At the r2SCAN with a full core hole level, an O atom (of a hydroxyl; neighbours Zn at 1.96 Å (which has 4 O), In at 2.13 Å (5 O); H at 0.979 Å; 0.98 Å from the defect) at interstitial H (charge +1; as a hydroxyl; nearest metals Zn at 2.3 Å, In at 2.5 Å, Zn at 2.6 Å, In at 2.7 Å and Zn at 3.2 Å) in a-InGaZnO (In:Ga:Zn = 1:1:2) (remark: such values missed their lab check; a learned potential made the glass) shows an O K-edge onset energy relative to that of the same atom in the defect-free cell of 2.03 eV and an O K-edge absorption centroid shift relative to the same atom without the defect of 1.08 eV. At the LAK with a full core hole on r2SCAN geometries level, an O atom (neighbours Ga at 1.85 Å (which has 4 O), In at 2.09 Å (5 O), In at 2.23 Å (5 O); 2.83 Å from the defect) at an O vacancy (charge +2; the missing O was bonded to 3 In and 1 Ga; nearest metals In at 2.2 Å, Ga at 2.2 Å, In at 2.4 Å, In at 2.9 Å and Zn at 3.5 Å) in InGaZnO₄ in the amorphous phase (remark: such values missed their lab check; a learned potential made the glass) shows an O K-edge onset energy relative to that of the same atom in the defect-free cell of -0.15 eV and an O K-edge absorption centroid shift relative to the same atom without the defect of 0.18 eV. According to r2SCAN with half a core hole, an O atom (neighbours In at 2.15 Å (which has 6 O), In at 2.22 Å (6 O), In at 2.26 Å (6 O), In at 2.34 Å (5 O); 3.87 Å from the defect) at an O vacancy (charge +2; the missing O was bonded to 3 In and 1 Zn; nearest metals In at 2.5 Å, In at 2.5 Å, In at 2.6 Å, Zn at 2.7 Å and In at 3.3 Å) in a-InGaZnO (In:Ga:Zn = 10:1:1) (remark: such values missed their lab check; a learned potential made the glass) has an O K-edge onset energy relative to that of the same atom in the defect-free cell of 0.02 eV and an O K-edge absorption centroid shift relative to the same atom without the defect of -0.01 eV. According to r2SCAN with a full core hole, an O atom (neighbours Ga at 1.90 Å (which has 5 O), In at 2.12 Å (5 O), In at 2.17 Å (5 O), In at 2.35 Å (5 O); 3.16 Å from the defect) at an O vacancy (charge +2; the missing O was bonded to 2 In and 2 Zn; nearest metals In at 2.0 Å, Zn at 2.4 Å, In at 2.7 Å, Zn at 2.8 Å and In at 3.4 Å) in a-InGaZnO (In:Ga:Zn = 4:1:1) (remark: such values missed their lab check; a learned potential made the glass; includes a lasting rearrangement of the glass) has an O K-edge onset energy relative to that of the same atom in the defect-free cell of -0.07 eV and an O K-edge absorption centroid shift relative to the same atom without the defect of 0.05 eV. At the r2SCAN with half a core hole level, an O atom (neighbours In at 2.08 Å (which has 4 O), In at 2.19 Å (4 O), In at 2.24 Å (5 O), In at 2.29 Å (7 O); 2.55 Å from the defect) at an O vacancy (charge 0; the missing O was bonded to 3 In; nearest metals In at 1.8 Å, In at 1.8 Å, In at 2.5 Å, In at 3.4 Å and In at 3.7 Å) in amorphous In2O3 (remark: such values missed their lab check; a learned potential made the glass) shows an O K-edge onset energy relative to that of the same atom in the defect-free cell of -0.74 eV and an O K-edge absorption centroid shift relative to the same atom without the defect of -0.31 eV. At the r2SCAN with half a core hole level, an O atom (neighbours Ga at 1.87 Å (which has 4 O), In at 2.11 Å (5 O), In at 2.22 Å (6 O), In at 2.58 Å (4 O); 2.07 Å from the defect) at an O vacancy (charge 0; the missing O was bonded to 3 In and 1 Ga; nearest metals In at 1.3 Å, Ga at 2.0 Å, In at 2.4 Å, In at 2.5 Å and Zn at 3.1 Å) in a-InGaZnO (In:Ga:Zn = 1:2:1) (remark: such values missed their lab check; a learned potential made the glass) shows an O K-edge onset energy relative to that of the same atom in the defect-free cell of -0.21 eV and an O K-edge absorption centroid shift relative to the same atom without the defect of -0.06 eV. According to r2SCAN with half a core hole, an O atom (neighbours Ga at 1.78 Å (which has 4 O), Ga at 1.85 Å (4 O), In at 2.16 Å (6 O); 2.92 Å from the defect) at an O vacancy (charge +2; the missing O was bonded to 1 In and 2 Ga; nearest metals Ga at 2.6 Å, In at 2.7 Å, Ga at 2.8 Å, Zn at 3.3 Å and Ga at 3.3 Å) in a-InGaZnO (In:Ga:Zn = 2:1:2) (remark: such values missed their lab check; a learned potential made the glass) has an O K-edge onset energy relative to that of the same atom in the defect-free cell of -0.41 eV and an O K-edge absorption centroid shift relative to the same atom without the defect of -0.20 eV. According to LAK with a full core hole on r2SCAN geometries, an O atom (neighbours Ga at 1.86 Å (which has 4 O), Ga at 1.86 Å (4 O), Zn at 2.06 Å (4 O); 2.3 Å from the defect) at an O vacancy (charge +2; the missing O was bonded to 1 In, 1 Ga and 1 Zn; nearest metals Ga at 2.3 Å, Zn at 2.4 Å, In at 2.5 Å, Ga at 2.7 Å and Zn at 3.2 Å) in amorphous In-Ga-Zn oxide (In:Ga:Zn = 1:3:6) (remark: such values missed their lab check; a learned potential made the glass) has an O K-edge onset energy relative to that of the same atom in the defect-free cell of 0.28 eV and an O K-edge absorption centroid shift relative to the same atom without the defect of 0.15 eV. According to r2SCAN with a full core hole, an O atom (neighbours Ga at 1.96 Å (which has 5 O), Zn at 1.97 Å (4 O), Zn at 1.98 Å (5 O), Zn at 2.06 Å (4 O); 3.55 Å from the defect) at an O vacancy (charge 0; the missing O was bonded to 1 In, 1 Ga and 2 Zn; nearest metals Ga at 1.4 Å, Zn at 1.4 Å, In at 2.5 Å, Zn at 2.7 Å and Zn at 3.4 Å) in amorphous In-Ga-Zn oxide (In:Ga:Zn = 1:3:2) (remark: such values missed their lab check; a learned potential made the glass) has an O K-edge onset energy relative to that of the same atom in the defect-free cell of 0.02 eV and an O K-edge absorption centroid shift relative to the same atom without the defect of 0.15 eV. At the r2SCAN with half a core hole level, an O atom (neighbours Ga at 1.82 Å (which has 5 O), Ga at 1.84 Å (4 O), Ga at 1.89 Å (4 O); 3.07 Å from the defect) at an O vacancy (charge +2; the missing O was bonded to 3 Ga; nearest metals Ga at 2.2 Å, Ga at 2.4 Å, Ga at 2.7 Å, Ga at 3.4 Å and Ga at 3.5 Å) in Ga₂O₃ in the amorphous phase (remark: such values missed their lab check; a learned potential made the glass) shows an O K-edge onset energy relative to that of the same atom in the defect-free cell of -0.26 eV and an O K-edge absorption centroid shift relative to the same atom without the defect of -0.08 eV. According to r2SCAN with half a core hole, an O atom (of a hydroxyl; neighbours Zn at 2.25 Å (which has 5 O), In at 2.33 Å (6 O), In at 2.48 Å (5 O); H at 0.969 Å; 0.97 Å from the defect) at interstitial H (charge +1; as a hydroxyl; nearest metals Zn at 2.6 Å, In at 2.8 Å, Zn at 2.8 Å, In at 2.9 Å and Ga at 3.0 Å) in amorphous In-Ga-Zn oxide (In:Ga:Zn = 5:1:3) (remark: such values missed their lab check; a learned potential made the glass; includes a lasting rearrangement of the glass) has an O K-edge onset energy relative to that of the same atom in the defect-free cell of 2.32 eV and an O K-edge absorption centroid shift relative to the same atom without the defect of 1.27 eV. At the r2SCAN with a full core hole level, an O atom (neighbours Ga at 1.81 Å (which has 4 O), Ga at 1.87 Å (4 O), Ga at 1.91 Å (4 O); 2.42 Å from the defect) at an O vacancy (charge +2; the missing O was bonded to 2 In and 2 Ga; nearest metals Ga at 2.3 Å, In at 2.3 Å, Ga at 2.6 Å, In at 2.6 Å and In at 3.4 Å) in amorphous In-Ga-Zn oxide (In:Ga:Zn = 4:2:3) (remark: such values missed their lab check; a learned potential made the glass) shows an O K-edge onset energy relative to that of the same atom in the defect-free cell of 0.34 eV and an O K-edge absorption centroid shift relative to the same atom without the defect of -0.09 eV.